Calculated properties

- bare W(110), N atom (bonded to 2 C and Ta; one of 2 alike) of intact adsorbed Ta(NMe2)5, coverage 0.88 per nm²: r²SCAN+rVV10 (remark: partly dissociated, with a bond stretched by over 18%; at best metastable, as a reacted form is lower) r(N-C) 1.45 angstrom, r(N-Ta) 2.05 angstrom, z − z(top heavy atom of the adsorbate-free surface) 4.5 angstrom
- second intermediate in the aqueous cleavage of the Si-O bond of SiF3-OSiH3 (a cluster model of SiO2) by water, 6 further explicit waters, in pure water, associative path; at this point: adduct: B3LYP-D4/C-PCM Si-O bond distance (bond to the leaving group) 1.669 angstrom
- cristobalite-like germanium diselenide (I-42d), Pd_Ge defect: HSE06 (remark: less sure for a partly filled d or f shell; a charge may not be stable; the host's gap may be too narrow) ε(0/2+) − E_v 0.28 eV, E_c − ε(0/2+) 2.17 eV, ε(3−/2−) − E_v 2.42 eV, E_c − ε(3−/2−) 0.02 eV
- SiC (silicon carbide) (F-43m), O_C at the C core of the 90° Shockley partial dislocation, Burgers vector 1/6⟨112⟩, line along ⟨110⟩, glide plane (111), core structure: glide set, with the double-period reconstruction, one defect per 12.3 Å of line: r2SCAN (remark: not checked against measurements) +2/+1 charge-state transition energy in the bulk crystal, away from the dislocation, referenced to the bulk valence band edge 1.43 eV, +1/0 charge-state transition energy in the bulk crystal, away from the dislocation, referenced to the bulk valence band edge 1.69 eV
- amorphous 5:1:6 indium-gallium-zinc oxide, Zn atom (bonded to 5 O; 3.98 Å from the defect) at an O vacancy holding two H (charge 0; as one H on metal and a hydroxyl; the missing O was bonded to 2 In and 1 Ga; nearest metals Ga at 1.9 Å, In at 2.3 Å, In at 2.5 Å, Zn at 3.2 Å and Zn at 3.8 Å): r2SCAN (remark: not checked against measurements; a learned potential made the glass; it may ionize in a larger cell; with the core hole its sign may differ) Zn 1s binding energy shift in the initial-state approximation, relative to the Zn mean in the pristine film 0.12 eV, initial-state chemical shift of the Zn 1s XPS binding energy from the same atom's defect-free value 0.07 eV
- amorphous In-Ga oxide (In:Ga = 1:2), O atom (of a hydroxyl; neighbours Ga at 1.86 Å (which has 4 O), Ga at 1.88 Å (5 O); H at 0.994 Å; 0.99 Å from the defect) at interstitial H (charge +1; as a hydroxyl; nearest metals Ga at 2.5 Å, Ga at 2.6 Å, Ga at 2.8 Å, Ga at 2.9 Å and In at 3.1 Å): LAK ΔSCF on r²SCAN geometries (remark: a learned potential made the glass; includes a lasting rearrangement of the glass; without the cell's charged background, about 0.2 eV higher per unit of positive charge) O 1s chemical shift in binding energy, referenced to the average of all O sites in the defect-free film 1.70 eV
- Bi at the Cu(111)/Ta-terminated rock-salt TaN(111) coincidence interface, one solute per 0.72 nm² of interface, lattice-matched at 13:9 surface cells with a 13.9° twist, mismatch strain of -2.3% and -2.3% taken up by TaN: r2SCAN (remark: not checked against measurements; an idealized interface, with no sites tried inside the TaN; the partner has distorted; the conductor would break within itself first) surface segregation energy E_seg^surf relative to substitution in bulk Cu, solute on the Cu fracture surface (negative if bound) -2.79 eV
- CH3CH2OH(ads) → CH3CH2O(ads) + H(ads) on Ir(111) at a Cl precoverage of 7.8 nm⁻², A = 1.03 nm²: RPBE//rev-vdW-DF2 (remark: the layer rearranges into a higher form than its reference, and a lower one may exist; the search may have missed a lower arrangement of the layer) E_a,rev (from separately adsorbed products) 0.42 eV, transition-state energy relative to the gas-phase reactant 1.89 eV, transition-state destabilisation relative to the clean surface, both energies referenced to the gas (positive = less stable) 1.11 eV
- an extra K atom in amorphous Sc2O3, charge +1, Fermi level at mid-gap, mean over cells' lowest sites: r²SCAN+rVV10 on r²SCAN geometries (remark: not checked against measurements; a learned potential made the glass) E_sol (ref. bulk K) -0.96 eV, solution energy referenced to the isolated K atom -1.88 eV
- elementary step Co(CO)2* → Co(CO)* + CO* over the Al/Co termination of CoAl(110) after deposition of 13.2 Al atoms per nm², A = 0.91 nm²: r²SCAN+rVV10//rev-vdW-DF2 (remark: this method puts whole depositions too far uphill; the slab's lower magnetic state isn't used) reaction energy with each species adsorbed separately -0.62 eV
- α-quartz silica (P3221), P_Si-Hf_Si, charge 0, spin 1/2, about C1 symmetry, nucleus: Hf with 5 O at 1.91 to 2.82 Å, part of the defect, 3.17 Å from the atom with the most spin: DD-PBE0 on HSE06 geometries (remark: this charge is never the stable one) spin-up minus spin-down electron count in the atom's Voronoi cell 0.001 electrons
- lead-doped P6₃mc GaN with 1.39% substitution on the gallium sublattice (6.1×10²⁰ dopant atoms/cm³), periodic dopants in the neutral charge state, lattice vectors of the r2SCAN-relaxed undoped host, spin-orbit effects omitted: LAK on r²SCAN geometries (remark: not checked against measurements; the conduction band edge is ill-defined) doping-induced shift of the lowest majority-spin CBM sublevel -0.870 eV, majority-spin spectral weight of the lowest CBM sublevel 29 %, dopant-induced energy shift of the second-lowest level arising from conduction-band-edge splitting in the majority-spin channel 0.238 eV, majority-spin spectral weight of the second-lowest split conduction-band-edge level 70 %
- pristine Co(0001), F atom (bonded to 3 Co of the surface; one of 3 alike) of reacted ClF3 (split into Cl (on Co) and 3 × F (on Co)), surface coverage 1.19 nm⁻²: RPBE ΔSCF on r²SCAN+rVV10 geometries (remark: not checked against measurements; other products may be lower) ΔE_B(F 1s) + Φ(adsorbate-free surface), relative to the average over 3 F bonded to Cl in gaseous ClF3 -4.48 eV
- Sn6 cluster on H-terminated Si(111) (one H per top Si atom), lowest-lying isomer found, unreacted with the support: PBEsol (remark: the same calculation in r2SCAN+rVV10 missed its lab check; includes a change of depth between the clusters; rests on an intact structure that is metastable against reacting with the surface; a cluster changed between flat and heaped in this method; the flat form isn't level) fragmentation energy into adsorbed clusters of 4 and 2 atoms 3.53 eV
- freestanding (-111)-oriented monoclinic Hf0.5Zr0.5O2 (P21/c) thin film with a thickness of 6 cation layers, Hf and Zr in alternate planes, 2×1 cell, bare, doped with 1 Si for Hf per 88 Å² cell, dopants in the outermost cation layer: r²SCAN on r²SCAN+rVV10 geometries (remark: not checked against measurements) dissolution energy of SiO2 (α-cristobalite) with formation of monoclinic HfO2 0.979 eV per Si, change in E_vac(dopant side) − E_vac(far side) due to doping 0.44 eV
- cubic boron arsenide (F-43m), Si_B-As_B, charge -1, atom: Si with 5 As at 2.27 to 2.52 Å, part of the defect: HSE06 ΔSCF on r²SCAN geometries (remark: such values missed their lab check; one k-point can split like atoms by about 0.3 eV; the frozen core may make Si's shifts 10 to 20% too large; less sure, as charge may have moved towards the hole) Si 2p XPS chemical shift vs. Si on the B site (q = +1) -1.48 eV
- InGaZnO4 quenched into the amorphous state at 3 K ps⁻¹, O atom (bonded to 1 In and 2 Ga at 1.84 to 2.16 Å), no defects, quench #6: r²SCAN with semicore states (remark: such values missed their lab check; a learned potential made the glass) oxygen-17 quadrupolar coupling C_Q 5.88 MHz
- Ti (titanium) (P63/mmc), Ir in solid solution: optB86b-vdW on r²SCAN geometries (remark: the same calculation in r2SCAN missed its lab check on differences between solutes; this route is in doubt) equilibrium vacancy-mechanism diffusion activation energy Q, measured from its lowest-energy site 2.78 eV
- the reaction MoCl4* → MoCl3* + Cl* on Mo(321) precovered with 7.2 Cl per nm², 1.11 nm² cell: harmonic transition-state theory on r²SCAN+rVV10//rev-vdW-DF2 (remark: the same calculation in rev-vdW-DF2 missed its lab check on clean surfaces' barriers; the saddle has no imaginary mode on a rigid slab; the layer rearranges into a higher form than its reference, and a lower one may exist; the saddle is mainly another motion than the bond's breaking; may be too fast, as any rise to the separated fragments isn't counted) base-10 logarithm of the reaction probability per incident gas molecule at 300 °C, if not blocked by the layer 0.0
- amorphous In-Zn oxide (In:Zn = 2:1), O atom (neighbours Zn at 1.95 Å (which has 4 O), In at 2.10 Å (5 O), In at 2.16 Å (6 O), In at 2.28 Å (6 O)), defect-free, quenched sample 3, 1 eV broadening, energy scale calibrated to ZnO's measured peak: r²SCAN with half a core hole (remark: such values missed their lab check; a learned potential made the glass) O K-edge absorption onset at a cross section of 0.25 Mb 531.50 eV, O K-edge absorption centroid position in the 528–548 eV window 538.52 eV, O K-edge XAS peak position (1st of 2 peaks) 533.9 eV, photon energy of O K-edge absorption peak 2 of 2 536.6 eV
- m-hafnium oxide, H_i-V_O, O site with Hf coordination number 3 and average bond distance 2.08 Å, supercell moment 0 μB for charge +1, 1 μB for charge 0: HISS (remark: one charge is never the lowest (negative U); from an extrapolated curve; such values missed their lab check) structural relaxation energy of the q = 0 state from the atomic positions of the q = +1 state 0.87 eV, Huang–Rhys factor S for relaxation in charge state 0 from the geometry of charge state +1 22
- a single V adatom on bare tetragonal W2N(001), of the β-Mo2N type: r²SCAN+rVV10 (remark: this method missed its lab check on metal adatoms; the adatom is metastable, as it's lower once it enters or rearranges the surface; functionals disagree on its spin; the slab's magnetism may be an artefact; the surface is metastable, as it has a lower form) E_ad, free-atom reference (negative for exothermic adsorption) -3.838 eV
- aqueous conversion of [Ce(C9H6NO)(H2O)6]²⁺ (square antiprismatic, doublet, ligand bound by 1 phenolic O and 1 ring N) to [Ce(C9H6NO)(H2O)8]²⁺ (tricapped trigonal prismatic, doublet, ligand bound by 1 phenolic O), balanced by liquid water; ligand, in any protonation state: 8-hydroxyquinolinate: r²SCAN-D4/SMD//B3LYP-D4 with no outer waters (remark: not checked against measurements; Ce's f orbital was held fixed, which can move it by several kJ/mol) standard-state Gibbs free energy change (25 °C) 14.0 kJ/mol
- a-Ga-Zn-O (cation ratio Ga:Zn = 1:2), Zn atom (bonded to 3 O and 1 H; to 4 O without the defect; 1.89 Å from the defect) at an O vacancy holding one H (charge -1; as H on metal; the missing O was bonded to 2 Ga and 1 Zn; nearest metals Zn at 1.8 Å, Ga at 1.9 Å, Ga at 2.1 Å, Zn at 2.7 Å and Ga at 3.4 Å): r2SCAN (remark: not checked against measurements; a learned potential made the glass; metals trap two of the electrons, and in HSE06 such forms are almost never as stable as charge +1; without the cell's charged background, about 0.2 eV higher per unit of positive charge; with the core hole its sign may differ) Zn 1s binding energy shift in the initial-state approximation, relative to the Zn mean in the pristine film 0.15 eV, initial-state chemical shift of the Zn 1s XPS binding energy from the same atom's defect-free value 0.28 eV